Calculated properties

SnGeO4 (space group Cmmm), Ge on Sn's site, in the growth that favours it most by r²SCAN with HSE06 band edges → defect formation energy with EF halfway between the VBM and CBM -0.10 eV
(100)-oriented TiSnO4 surface (space group I41md), outermost layer O, subsurface TiSnO2, from the bulk band edges by DFT-HSE06 → CBM depth below vacuum 5.06 eV
Ba3Fe2PtO9 (space group P63mc) by DFT-r2SCAN → mean atomic volume 13.1 A^3/atom
Ca4AuSn3 (space group P4/mmm), (100) surface, ending in Ca (out of 4 Ca) over 2 Sn (out of AuSn3) and 4 Ca by DFT-r2SCAN → work function φ 2.90 eV
MgZnSn2As4 (space group I-4), vacancy on the Zn sublattice (V_Zn), defect formation energy minimized over growth conditions by r²SCAN+rVV10 with HSE06 band edges (remark: further charges may be stable) → defect formation energy with EF halfway between the VBM and CBM 1.62 eV
orthorhombic-I HfO2, Ni on the Hf site (Ni_Hf) by DFT-HSE06 → transition level ε(4+/+) measured from the VBM 0.75 eV, transition level ε(4+/+) measured down from the CBM 5.22 eV, transition level ε(−/2−) measured from the VBM 1.31 eV, transition level ε(−/2−) measured down from the CBM 4.66 eV, transition level ε(2−/3−) measured from the VBM 5.39 eV, transition level ε(2−/3−) measured down from the CBM 0.57 eV
(101)-oriented BaP4Te2 surface (space group Pnma), outermost layer half a layer of Te, subsurface Ba by r²SCAN+rVV10 → half the trace of the surface stress tensor (tensile positive) 0.1 N/m
Cu2ZnSnS4 (space group I-4), neutral Zn vacancy, Zn-rich by DFT-r2SCAN → E_form 2.27 eV